Simulation summary

Calculations on the gas-phase reaction RuO4 + SiF(OSiH3)3 → RuO3(OSi(OSiH3)3)F (second reactant: a molecular model of a fluoride; surface modeled: silica) with ωB97X-D3(BJ) yield a q_Hirshfeld(Ru) in the first reactant of 1.07 e, a separation between the Si and F atoms of the second reactant's reacting bond of 1.58 Å, a Si-F Mayer BO (reacting bond, reactant 2) of 1.22 and a Hirshfeld charge q(Si) at the reaction centre of the second reactant of 0.63 e.
Calculations on the gas-phase oxidative addition of CH₃CH₂I to Ru(dmbd)(CO)₂ to give Ru(C₂H₅)(dmbd)I(CO)₂ (dmbd: 2,3-dimethylbutadiene) with ωB97X-D3(BJ) yield a q_Hirshfeld(Ru) in the first reactant of 0.30 e, a separation between the C and I atoms of the second reactant's reacting bond of 2.13 Å, a C-I Mayer BO (reacting bond, reactant 2) of 1.03 and a Hirshfeld charge q(C) at the reaction centre of the second reactant of -0.08 e.
With ωB97X-V, we obtain for the gas-phase reaction Ru(C6H6) + Si(OH)(NH2)3 → RuH(OSi(NH2)3)(C6H6) (second reactant: a molecular model of a silanol on nitride; surface modeled: silicon nitride) a q_Hirshfeld(Ru) in the first reactant of 0.20 e.
Calculations on the gas-phase oxidative addition of HI to Ru(dmbd)(CO)₂ to give RuH(dmbd)I(CO)₂ (dmbd: 2,3-dimethylbutadiene) with ωB97X-D3(BJ) yield a q_Hirshfeld(Ru) in the first reactant of 0.30 e, a separation between the I and H atoms of the second reactant's reacting bond of 1.61 Å, an I-H Mayer BO (reacting bond, reactant 2) of 0.99 and a Hirshfeld charge on I in the second reactant of -0.06 e.
With ωB97X-D3(BJ), we obtain for the gas-phase oxidative addition Ru(C2H5)Cp(CO) + HCl → RuH(C2H5)CpCl(CO) a q_Hirshfeld(Ru) in the first reactant of 0.29 e, a separation between the Cl and H atoms of the second reactant's reacting bond of 1.28 Å, a Cl-H Mayer BO (reacting bond, reactant 2) of 0.99 and a Hirshfeld charge on Cl in the second reactant of -0.13 e.
Calculations on the gas-phase oxidative addition Ru(C6H6) + Si2H6 → Ru(C6H6)(SiH3)2 with ωB97X-V yield a q_Hirshfeld(Ru) in the first reactant of 0.20 e.
With ωB97X-D3(BJ), we obtain for the gas-phase reaction Ru(chd)(CO)2 + B(OH)(OSiH3)2 → RuH(OB(OSiH3)2)(chd)(CO)2 (second reactant: a molecular model of boron's hydroxyl; surface modeled: silica; chd: 1,3-cyclohexadiene) a q_Hirshfeld(Ru) in the first reactant of 0.30 e, a separation between the H and O atoms of the second reactant's reacting bond of 0.96 Å and a H-O Mayer BO (reacting bond, reactant 2) of 0.91.
Calculations on the gas-phase oxidative addition Ru(C2H5)Cp(CO) + CH4 → RuH(C2H5)(CH3)Cp(CO) with ωB97X-D3(BJ) yield a q_Hirshfeld(Ru) in the first reactant of 0.29 e, a separation between the C and H atoms of the second reactant's reacting bond of 1.10 Å, a C-H Mayer BO (reacting bond, reactant 2) of 1.00 and a Hirshfeld charge on C in the second reactant of -0.17 e.
With ωB97X-D3(BJ), we obtain for the gas-phase reaction Ru(C2H5)Cp(CO) + Si(OH)2(OSiH3)2 → RuH(OSi(OH)(OSiH3)2)(C2H5)Cp(CO) (second reactant: a molecular model of a geminal silanol; surface modeled: silica) a q_Hirshfeld(Ru) in the first reactant of 0.29 e, a separation between the H and O atoms of the second reactant's reacting bond of 0.96 Å and a H-O Mayer BO (reacting bond, reactant 2) of 0.93.
Calculations on the gas-phase addition of H₂ to RuO₄ to form RuO₂(OH)₂ with ωB97X-D3(BJ) yield a q_Hirshfeld(Ru) in the first reactant of 1.07 e, an interatomic distance of the second reactant's H–H bond involved in the reaction of 0.76 Å and a second-reactant H–H Mayer bond order for the bond that reacts of 1.00.
With ωB97X-D3(BJ), we obtain for the gas-phase reaction Ru(C2H5)Cp(CO) + C6H5OH → RuH(OC6H5)(C2H5)Cp(CO) (second reactant: a molecular model of a phenolic hydroxyl; surface modeled: an oxidised carbon mask, or a resist) a q_Hirshfeld(Ru) in the first reactant of 0.29 e, a separation between the H and O atoms of the second reactant's reacting bond of 0.96 Å and a H-O Mayer BO (reacting bond, reactant 2) of 0.96.
With ωB97X-D3(BJ), we obtain for the gas-phase oxidative addition Ru(acac)2(CO) + SiH4 → RuH(SiH3)(acac)2(CO) (acac: acetylacetonate) a q_Hirshfeld(Ru) in the first reactant of 0.49 e, a separation between the Si and H atoms of the second reactant's reacting bond of 1.48 Å, a Si-H Mayer BO (reacting bond, reactant 2) of 0.96 and a Hirshfeld charge on Si in the second reactant of 0.29 e.